Within optB86b-vdW on r2SCAN geometries, Rh migration by the vacancy mechanism in NbB2 (space group P6/mmm) (on Nb's site, paired with a vacancy of Nb) (remark: the same calculation in r2SCAN missed its lab check) is found to have an activation energy of diffusion at a fixed vacancy concentration of 4.58 eV.

Within optB86b-vdW on r2SCAN geometries, In diffusion via vacancies in Ti2AlC (space group P63/mmc) (substituting for Al, as a complex with a vacant Al site) (remark: the same calculation in r2SCAN missed its lab check) is found to have an activation energy of diffusion at a fixed vacancy concentration of 0.70 eV.